First-principles data

In-Ga-O in the amorphous phase (In:Ga at. ratio 2:1), O atom (bonded to 1 In and 2 Ga; 2.51 Å from the defect) at an O vacancy (charge +2; the missing O was bonded to 3 In and 1 Ga; nearest metals In at 2.3 Å, Ga at 2.4 Å, In at 2.5 Å, In at 3.2 Å and Ga at 3.5 Å) by LAK on r²SCAN geometries (remark: such values missed their lab check; a learned potential made the glass) → C_Q(¹⁷O) 4.80 MHz